DFT results

formula  symmetry  case  functional  electronic density of states near the Fermi level (within about 0.4 eV) [states/eV per atom]
In3Ir2Sc3  P-62m  neutral vacancy on the In sublattice, cell size N_atoms = 24  SCAN  0.602